Calculated properties

r2SCAN+rVV10 predicts that Tl2Zr(BO3)2 (R-3m) has a formation energy of -2.48 eV/atom.